formula, space group, system, theory, calculated band gap [eV]
Hf3Pd2NiGaAl2, No. 38, -, HISS, 0.00
Ti2MoPd, No. 225, -, r²SCAN+SOC, 0.00
Hf6PtTe2(10-10) surface, No. 189, 6.6 Å slab, DFT (PBEsol), 0.00
In2SnTeO8, Cmmm, "(010) surface, 10.5 Å film", r²SCAN+D3(BJ), 1.67
Sc2CrH6, Fm-3m, "(111) surface, 7.5 Å film", DFT (PBEsol), 0.84
Fr2HgF2Cl2(001) surface, No. 139, 8.0 Å slab, HISS, 4.69
CaCdGe, No. 129, -, DFT (r2SCAN), 0.00
InAl8(100) surface, No. 139, 17.6 Å slab, DFT (PBEsol), 0.00